Nb on Al's site in InAl3As4 in P-43m (an ordered alloy) was studied in DD-RSH-CAM, where its shortest Nb–As bond length, q = +2 equals 2.47 angstrom, its Nb displacement from the ideal lattice site, charge state +2 equals 0.03 angstrom, its shortest Nb–As bond length, q = +1 equals 2.51 angstrom, its Nb displacement from the ideal lattice site, charge state +1 equals 0.02 angstrom, its shortest Nb–As bond length, q = 0 equals 2.55 angstrom and its Nb displacement from the ideal lattice site, charge state 0 equals 0.01 angstrom.